[GGA-PBEsol] Pt₃VZn₂ (110) [P4/mmm], 7.8 Å slab: surface energy = 2.26 J/m2
[r²SCAN+D4] ordered Mg₀.₅Zn₀.₅S (110) [I4̄2d], 5.9 Å slab: surface energy = 0.73 J/m2